Calculated properties

| formula | space group | system | method | remark | result |
|---|---|---|---|---|---|
| vapor-phase ligand metathesis of WOF$_4$ with SiH(CH$_3$)$_3$ giving WH(O)F$_3$ and SiF(CH$_3$)$_3$ | - | - | r²SCAN-D4//ωB97X-D3(BJ) | not checked against measurements | activation enthalpy at 298 K (from separated reactants, singlet path) 55.5 kJ/mol |
| free-standing (011) slab of polar orthorhombic (Pca21) ZrO$_2$ with 8 cation layers | - | unpassivated film, in-plane lattice biaxially strained by -3%, c is the polar axis | LDA on r²SCAN+rVV10 geometries | not checked against measurements; includes the effect of the field from its faces' net charge; it may have no barrier to the lower form; only metastable | excess energy per surface area (mean of both faces, relative to the equally strained crystal) 2.216 J/m²; energy relative to the bulk monoclinic (P21/c) phase without strain 680.0 meV per cation |
| Si (silicon) | - | Au–Ge complex ($\mathrm{Au_{Si}}$–$\mathrm{Ge_{Si}}$), charge 0, spin 3/2, about C3v symmetry, nucleus: Si with 4 Si at 2.35 to 2.36 Å, 6.02 Å from the atom with the most spin, mean of 3 alike | PBEsol on HSE06 geometries | the ground state is unsure | net spin on the atom (in its Voronoi cell) 0.034 electrons |
| aqueous cleavage of the Si-Ge bond of SiH-Ge at a corner of a ten-atom cage cut from silicon and capped with H, as on a (111) face, with Si elsewhere (a cluster model of SiGe) by HF | - | microsolvated by 3 extra waters, 1 mol/L etchant, direct reaction without forming an adduct, not the most favorable path found | PBE0-D3(BJ)/SMD//B3LYP-D4 | this method missed its lab check; ωB97M-V's barriers for Ge and SiGe are far above those from measured etch rates | Gibbs energy barrier at 25 °C (largest rise from the reactants or any minimum reached first) 116.2 kJ/mol |
| a C dangling bond (backed by three Si) with As in place of the C near the interface of SiO2 on the polar faces of 4H-SiC | - | 1.0 Å into the 4H-SiC from interface 2, the C face, (000-1), of 4H-SiC against SiO2 | HISS | one site in one model; the same calculation in HSE06 missed its lab check | transition level above valence band of 4H-SiC (+1/0) 0.08 eV |
| HfSiO$_4$ (hafnium silicate) | I4$_1$/amd | La–Ti complex ($\mathrm{La_{Hf}}$–$\mathrm{Ti_{Hf}}$), charge +1, spin 1, about C1 symmetry, nucleus: La with 8 O at 2.31 to 2.46 Å, part of the defect, 4.83 Å from the atom with the most spin | r²SCAN on HSE06 geometries | the isotropic part lacks core polarization | isotropic ¹³⁹La hyperfine coupling a 16.7 MHz; axial ¹³⁹La hyperfine coupling b (A∥ = a + 2b) -5.43 MHz |
| bare rutile SnO$_2$(110) | - | ordered monolayer of the carboxylic acid C5H10O2 (R-COOH → RCOO* + H*, R = butyl, H* on a surface anion) | r²SCAN+rVV10 on rev-vdW-DF2 geometries | not checked against measurements; sensitive to the slab's thickness; a small difference, which magnifies errors | reaction energy per added molecule (on going from 2.33 to 3.11 per nm², negative if favourable) -2.2 eV |
| S diffusion along the coincidence interface of Rh(111) with TiN(001) | - | lattices matched 16:11 by surface cells, in-plane rotation 4.3°, TiN lattice strained to fit by 2.4% and -0.8% | RPBE | the same calculation in r2SCAN missed its lab check; an idealized interface | activation energy including any defect formation (along [-101]) 1.43 eV; activation energy including any defect formation (along [1-21]) 1.43 eV; activation energy in the easiest direction minus the bulk's -0.64 eV; activation energy in the easiest direction minus the bulk's, plus the segregation energy -1.76 eV |